DFT results

We ran DFT-HSE06 on Hg₃SeTe₂ (space group Cm) (Imm2-type ordering) (remark: doubtful: it includes the strain energy of another functional's geometry) and found that its energy relative to the Cc order is -0.068 meV/atom. When ordered Hg₀.₅Zn₀.₅Se₀.₅Te₀.₅ (space group C2) (P1 chemical order, 67% hetero-pairs) is calculated with AM05 (remark: doubtful: it includes the strain energy of another functional's geometry), the energy relative to the Cc order is 5.939 meV/atom. When HgZn₂Te₃ (space group Cm) (Cm-type ordering) is calculated with DFT (LDA) (remark: doubtful: it includes the strain energy of another functional's geometry), the energy relative to the Cc order is 7.743 meV/atom. We ran DFT-r2SCAN on Cu2SiS3 (space group Imm2) and found that its energy relative to the Cc order is 11.54 meV/atom. We ran HSEsol on AlGaSSe₂ (space group Cm) (Cm chemical order, 71% hetero-pairs) (remark: doubtful: it includes the strain energy of another functional's geometry) and found that its energy relative to the Cc order is -0.104 meV/atom. When CuInSeS (space group P1) (P1 chemical order, 58% hetero-pairs) is calculated with HISS (remark: doubtful: it includes the strain energy of another functional's geometry), the energy relative to the Cc order is 41.32 meV/atom. When MgHg₂S₃ (space group Cm) (Cm-type ordering) is calculated with LAK (remark: doubtful: it includes the strain energy of another functional's geometry), the energy relative to the Cc order is 4.486 meV/atom. When Cu₂GeS₃ (copper germanium sulphide) (space group Cm) (Cm-type ordering) is calculated with vdW-DF-C09 (remark: doubtful: it includes the strain energy of another functional's geometry), the energy relative to the Cc order is 72.76 meV/atom.